DFT results

abstraction reaction ZrF4 + GeH3 → ZrF3 + GeH3F in the gas phase by ωB97M-V//ωB97X-D3(BJ) (remark: this method missed its lab check on transition metals' reaction enthalpies) => ΔHr(T = 298 K) 120.1 kJ mol⁻¹, ΔGr at 1 bar and 100 °C 115.4 kJ mol⁻¹, ΔGr at 1 bar and 200 °C 114.7 kJ mol⁻¹, ΔGr at 1 bar and 300 °C 114.2 kJ mol⁻¹, ΔGr at 1 bar and 400 °C 113.8 kJ mol⁻¹
the gas-phase oxidative addition NiCl2 + GeH4 → NiH(GeH3)Cl2 by r²SCAN-D4//ωB97X-D3(BJ) (remark: the same calculation in ωB97M-V missed its lab check on transition metals' reaction enthalpies; spin-contaminated; a species has a lower, rearranged form) => ΔHr(T = 298 K) 105.4 kJ mol⁻¹
the gas-phase reaction Hf(CH3O)(MeCp)2(CH3) + cyclo[OSiH2OSiH2OSiH2] → Hf(OSiH2OSiH2OSiH2CH3)(CH3O)(MeCp)2, second reactant: a molecular model of a siloxane ring of three Si; surface modeled: silica by r²SCAN-D4//ωB97X-D3(BJ) (remark: not checked against measurements) => ΔHr(T = 298 K) -105.7 kJ mol⁻¹
homogeneous gas-phase silylation step GeCl4 + Si2Cl6 → GeCl3SiCl3 + SiCl4 by PW6B95-D3(BJ)//ωB97X-D3(BJ) (remark: not checked against measurements) => ΔHr(T = 298 K) -43.1 kJ mol⁻¹
protolytic elimination of H2 from GeH3I + HI to form GeH2I2 in the gas phase by PW6B95-D3(BJ)//ωB97X-D3(BJ) => ΔHr(T = 298 K) -67.6 kJ mol⁻¹